Simulation summary

Crystal, Symmetry, Case, measured, Functional, Remark, Result
"a rearranged form of fluorinated wurtzite ZnO(10-10), with F, after adsorbing 1.5 HF per nm²", -, 1.34 nm² cell, -, HSE06//r²SCAN+rVV10, "a rebuilt layer, which a real surface needn't reach", ΔE_vac vs. the unmodified surface (referenced to the potential deep in the slab) -0.29 eV
bimolecular gas-phase insertion step SiH2 + TiCl4 → Ti(SiH2Cl)Cl3, -, -, -, PW6B95-D3(BJ)//ωB97X-D3(BJ), the same calculation in ωB97M-V missed its lab check on transition metals' reaction enthalpies, enthalpy of reaction at 298 K -165.5 kJ mol⁻¹
transition state of the gas-phase protolysis Rh(acac)3 + HI → Rh(acac)2I + Hacac, -, "singlet path; Hacac: acetylacetone (enol), acac: acetylacetonate", -, ωB97X-D3(BJ), -, Rh-O distance (breaking bond) 2.08 Å; Mayer bond order of the breaking Rh–O bond 0.53; H-I distance (breaking bond) 2.22 Å; Mayer bond order of the breaking H–I bond 0.25; Rh···I separation in the nascent bond 3.46 Å; MBO of the forming Rh–I bond 0.29
one Cl atom replacing one O atom in amorphous Ga-Zn oxide (Ga:Zn atomic ratio 1:1), -, "O site originally coordinated by two Ga (1.83, 1.84 Å) and one Zn (1.98 Å), Fermi level at the CBM, referenced to ½Cl2 and ½O2", -, HISS, a learned potential made the glass; not checked against measurements; one site in one model, E^f (q = +1) 3.53 eV
low-density amorphous InGaZnO4 (5.24 g/cm³), -, "O atom (bonded to 2 In and 2 Zn; 3.77 Å from the defect) at interstitial H (charge -1; as a hydroxyl; nearest metals Ga at 2.4 Å, Zn at 2.5 Å, Ga at 3.1 Å, Ga at 3.6 Å and Zn at 3.6 Å)", -, HSE06 on r²SCAN geometries, "such values missed their lab check; a learned potential made the glass; it may ionize in a larger cell; metals trap two of the electrons, and in HSE06 such forms are almost never as stable as charge +1; includes a lasting rearrangement of the glass; the sign means little, as η is near 1", nuclear quadrupole coupling constant C_Q of ¹⁷O 2.49 MHz
bond scission in a free Os(OH)4 molecule to form Os(OH)3 and OH, -, -, -, PBE0-D3(BJ)//ωB97X-D3(BJ), not checked against measurements; a ground state's spin is unsure, bond dissociation energy (BDE) at 0 K 3.08 eV
O vacancy holding one H in amorphous In-Ga oxide (In:Ga = 1:1), -, "mean over sites, EF = E_CBM, vs. ½O2 and ½H2", -, HSE06 (relaxed in HSE06), a learned potential made the glass; not checked against measurements, E^f (q = +1) 3.28 eV
"2D In2Se3 (monolayer, structure type α-In2Se3)", -, "at +4% biaxial strain, uniform polarization reversal at fixed lattice, starting with the fourfold metal below and sixfold above, s is the path length over all atoms", -, r²SCAN+rVV10, not checked against measurements, height of the middle anion above the metals' mean at s = 0.3 Å 0.44 Å; height of the middle anion above the metals' mean at s = 0.61 Å 0.42 Å; height of the middle anion above the metals' mean at s = 0.92 Å 0.38 Å; height of the middle anion above the metals' mean at s = 1.24 Å 0.32 Å; height of the middle anion above the metals' mean at s = 1.55 Å 0.26 Å; height of the middle anion above the metals' mean at s = 1.86 Å 0.18 Å
wurtzite gallium(III) nitride, P63mc, "lithium substitutional on gallium, lowest formation energy configuration for each q", -, DD-r²SCAN, not checked against measurements, "(1−/2−) defect level above the top of the valence band 1.46 eV; pressure coefficient of the energy separation from the VBM up to the (-1/-2) level -5 meV/GPa; d(EC − ET)/dp, -1/-2 level 42 meV/GPa"
amorphous Si3N4 with 4.3 NH2 and 4.3 NH per nm², -, "reaction Mo(cht)(CO)3 → Mo(cht)(CO)2* + CO (Mo(cht)(CO)3 = tricarbonyl(cycloheptatriene)molybdenum), 1.16 nm² cell, gas at 10 Pa", -, transition-state theory on rev-vdW-DF2//r²SCAN+rVV10, this method missed its lab check on sticking probabilities; its edge-sharing tetrahedra may be unusually reactive; one patch of a glass that a learned potential made; the slab has a lower form, "Arrhenius activation energy Ea with the adsorbed state as initial state, T = 250 °C 1.50 eV; log10(k/s⁻¹) from the adsorbed state at 250 °C -2.3; log10(k_rev/s⁻¹) at 250 °C 5.3; log10 of the reactive sticking coefficient at 250 °C -13.5"
trinickel aluminide (Ni3Al), Pm-3m, -, "formation enthalpy -153 kJ/mol (298 K, Knudsen effusion mass spectrometry)", RPBE on rescaled r²SCAN geometries, "run without spin, though r2SCAN would give the crystal moments", E_f -0.4 eV/atom
electron attachment to an isolated V(CF3)Cl3 molecule with dissociation into neutral VCl3 and the CF3⁻ anion, -, -, -, r²SCAN-D4//ωB97X-D3(BJ), not checked against measurements, minimum energy thermochemically required for the reaction at 0 K 0.31 eV
P21/c monoclinic phase of HfO2 with Y dopants on 9.38% of cation sites and P co-dopants on 9.38%, -, "no applied stress, one SQS realization with cell contents Hf26Y3P3O64", -, GGA-PBEsol, -, average clamped static dielectric constant 18.2; lowest principal static κ at fixed strain 15.7; intermediate principal static dielectric constant at constant strain 16.5; largest principal static dielectric constant at fixed strain 22.4
"aqueous conversion of [Ce(H2PO4)(H2O)8]³⁺ (tricapped trigonal prismatic, singlet, ligand bound by 1 phosphoryl O, protonated at phosphoryl O ×2) to [Ce(H3PO4)(OH)(H2O)6]³⁺ (square antiprismatic, singlet, ligand bound by 1 phosphoryl O, protonated at phosphoryl O ×3)", -, "balanced by liquid water; ligand, in any protonation state: phosphate", -, LC-ωPBE-D3(BJ)/SMD//B3LYP-D4 with no outer waters, not checked against measurements, standard Gibbs free energy change at 25 °C -18.5 kJ mol⁻¹
OsAl, Pm-3m, Cl on Os's site, -, GGA-PBEsol, not checked against measurements, "E_f − E_f,min for Cl sites, Os-rich limit bounded by zero native defect formation energy 0.33 eV; E_f − E_f,min for Cl sites, Al-rich limit bounded by zero native defect formation energy 0.00 eV; formation energy relative to the most stable Cl site, at the midpoint of the chemical potential range 0.00 eV"
4H-silicon carbide, P63mc, "nitrogen interstitial adjacent to the oxygen interstitial, 4H polytype, charge +1, Cs symmetry, local vibrational mode: the 4th highest of 5 found about its light atoms", -, r²SCAN, may lie within the host's longitudinal optical band, squared amplitude of the normalized mass-weighted eigenvector on a C atom 1.45 Å from the defect O 0.17; squared amplitude of the normalized mass-weighted eigenvector on a nearby C atom (larger value of 2 such atoms) 0.16; fraction of the mode's kinetic energy localized on the defect's O atom 0.16; squared amplitude of the normalized mass-weighted eigenvector on a Si atom 1.63 Å from the defect N 0.14; fraction of the mode's kinetic energy on a nearby C atom (smaller contribution of 2 such atoms) 0.14; squared amplitude of the normalized mass-weighted eigenvector on a Si atom 1.68 Å from the defect O 0.03